Computed values

ordered Rb0.5K0.5TlBr2 (space group P2/m) | r2SCAN+SOC | calculated band gap: 3.42 eV
CdMgPbSe4Zn (space group I-4), +2% uniaxial strain along [110], other dimensions held | HSE | calculated band gap: 1.93 eV
AgH6LiRu (space group P-6m2) | r²SCAN | density: 3.983 g/cm³ | mean distance to the nearest neighbour: 1.776 Å | lattice constant a: 4.696 Å | mean distance from the Ag site to its 6 nearest neighbours: 2.587 Å
ordered Sn0.5Ge0.25Si0.25 (space group P3m1) | r²SCAN | formation energy: 0.21 eV per atom